MACE-MPA-0 (machine-learned potential) predicts that Mo₅NbTiTa (Fmm2) has an energy of mixing ΔE_mix (reference states: TaNb₂Mo₅ and TaTi₂Mo₅, both in space group I4/mmm) of -7.294 meV/atom.